With HSE06 + spin-orbit coupling, we obtain for electrons in La2Cu2O2SeS (P4mm) a (S²σ/τ)_max at T = 600 K subject to abs(S) ≥ 100 μV/K of 19 ×10¹⁰ W/(m K² s).
With r²SCAN + spin-orbit coupling, we obtain for CB electrons in beryllium monosulfide (P63mc) a (PF/τ)_max (300 K) of 8.7 ×10¹⁰ W/(m K² s), a (PF/τ)_max (600 K) of 19 ×10¹⁰ W/(m K² s) and a (PF/τ)_max (900 K) of 29 ×10¹⁰ W/(m K² s).
Calculations on hole carriers in Ba2Mg3F10 (C2/m) with r²SCAN + spin-orbit coupling (remark: The holes are so heavy that they may hop rather than move in bands, which the calculation assumes) yield a (PF/τ)_max (600 K) of 3.2 ×10¹⁰ W/(m K² s) and a (PF/τ)_max (900 K) of 3.6 ×10¹⁰ W/(m K² s).
Calculations on CB electrons in anorpiment (diarsenic trisulfide) with r²SCAN + spin-orbit coupling yield a (PF/τ)_max (900 K) of 25 ×10¹⁰ W/(m K² s).